Calculated properties

HfSi5C6 (P3m1) by SevenNet-0 (machine-learned potential) → shear modulus (Hill average) 79.72 GPa, Young's modulus (Hill average) 211.9 GPa, elastic constant C11 360.4 GPa, elastic constant C12 144.0 GPa, elastic constant C13 113.8 GPa, elastic constant C33 396.6 GPa